Calculated properties

Within rev-vdW-DF2, the reaction Mo(OH)* → Mo* + OH* on Si-terminated hexagonal MoSi2(10-11) (remark: this method puts whole depositions too far uphill) is found to have a reaction energy at infinite separation of the adsorbed species of 0.34 eV.
Within RPBE//r²SCAN+rVV10, the reaction SiH3(g) + Cl* → SiH3Cl(g) (abstraction by a radical) at a surface Si atom that is rebonded to a step on Cl-covered Si(001)-2×1 with rebonded SB steps (4.73 nm² cell) (remark: not checked against measurements) is found to have an E(separated products) − E(separated reactants) of -0.66 eV, a reaction energy ΔE, separated reactants → adsorbed products (before desorption) of -0.46 eV and an energy of desorption of the gaseous product of -0.20 eV.
Within rev-vdW-DF2//r²SCAN+rVV10, the reaction MoF6 → MoF5* + F* (opening one of the surface's Si-N bonds) on β-Si3N4(0001) with 6.0 OH and 6.0 NH per nm² (1.50 nm² cell) (remark: not checked against measurements; other bonds change too; the slab has a lower form) is found to have an energy change of reaction from isolated reactants to adsorbed products of 1.15 eV.
The reaction Si-N + H2O → Si-OH + H-N of one molecule with one Si-N bond in a-Hf2Si2O5N2 (mean over 3 typical bonds) was studied in r²SCAN on r²SCAN+rVV10 geometries (remark: the same calculation in r2SCAN+rVV10 missed its lab check on reaction energies; a learned potential made the glass; the search is unsure in glasses with a metal; many such bonds gave no path; at some sites the attacked bond doesn't fully break), where its overall reaction energy from the free gas molecule and guest-free glass to the product (negative if downhill) equals 0.72 eV.
The reaction O-H* + SiH3Me → O-SiH2Me* + H2 (SiH3Me = methylsilane) on amorphous Al2O3 film surface with an areal OH density of 7.2/nm² (1.11 nm² cell) was studied in ωB97M-V//r²SCAN+rVV10 (remark: not checked against measurements; one patch of a glass that a learned potential made; other bonds change too; the slab has a lower form), where its energy change of reaction from isolated reactants to adsorbed products equals -0.83 eV, its E(separated products) − E(separated reactants) equals -0.69 eV and its energy required to desorb the gaseous product equals 0.14 eV.
the surface reaction CH2CC(O)CCHCHC* + O* ⟶ CHCC(O)CCHCHC* + OH* on the Ir(111) slab was studied in r²SCAN+rVV10//rev-vdW-DF2 (remark: not checked against measurements), where its reaction energy at infinite separation of the adsorbed species equals 0.01 eV.
The reaction HfCp(NMe2)3 → C11H22HfN3* + H* (by C-H scission; HfCp(NMe2)3 = (cyclopentadienyl)tris(dimethylamido)hafnium) at a full inhibitor layer of thiophene (bound by thiophene → C4H4S*; 2.7 per nm²), less one molecule per cell, on bare (110) face of tungsten (1.48 nm² cell) was studied in r²SCAN+rVV10 (remark: not checked against measurements), where its energy change of reaction from isolated reactants to adsorbed products equals -2.14 eV.
dissociation of adsorbed cyclo[C(CHCH)CHCHCHCHCH] into cyclo[C(CHC)CHCHCHCHCH]* and H* on Ru(0001) was studied in rev-vdW-DF2 (remark: not checked against measurements), where its reaction energy at infinite separation of the adsorbed species equals -0.26 eV.
CH2NH(ads) → CH2N(ads) + H(ads) on TiSi(210) (Si termination, b < c < a setting) was studied in r²SCAN+rVV10//rev-vdW-DF2 (remark: not checked against measurements), where its reaction energy at infinite separation of the adsorbed species equals -0.33 eV.
Within rev-vdW-DF2, the formation of SiCl3* and iPr-amd* from SiCl3N(C(CH3)(NCH(CH3)2))(CH(CH3)2)* on the CoSi(100) surface terminated by Co and Si atoms (iPr-amd: N,N'-diisopropylacetamidinate) (remark: not checked against measurements; a lower, chelated state may have been missed) is found to have a reaction energy at infinite separation of the adsorbed species of -2.05 eV.
The reaction Si-N + CH3OH → Si-OCH3 + H-N of one molecule with one Si-N bond in hydrogenated amorphous silicon carbonitride (SiCN:H) with 39% H (modelled as Si36N22C28H54) (at one 1.77 Å bond picked for a low transition state, with the attacked Si bonded to 2 N and 2 C, and the leaving N to 1 H and 2 Si at angles of 116° and 118° to the bond) was studied in r²SCAN on r²SCAN+rVV10 geometries (remark: the same calculation in r2SCAN+rVV10 missed its lab check on reaction energies; the glass is a bond-switching model; the attacked bond doesn't fully break), where its overall reaction energy from the free gas molecule and guest-free glass to the product (negative if downhill) equals -0.45 eV.
Within rev-vdW-DF2//r²SCAN+rVV10, the reaction Ru(tmm)(CO)3 → Ru(tmm)(CO)2* + CO* (Ru(tmm)(CO)3 = tricarbonyl(trimethylenemethane)ruthenium) at a full inhibitor layer of 1,2,4-triazole (bound by triazole → C2H2N3* + ½ H2; 5.6 per nm²), less one molecule per cell, on pristine TiN(100) (1.78 nm² cell) (remark: not checked against measurements; its electronic state is in doubt) is found to have an energy change of reaction from isolated reactants to adsorbed products of -0.26 eV.